Calculations on MgCo$_2$SbO$_6$ [No. 146] with r²SCAN+U yield a valence-band effective DOS at 300 K of 4.3e+20 cm⁻³, a splitting between the top valence band and the next same-spin band of 0.18 eV and a separation of the valence-band edges of the two spin channels of 0.13 eV.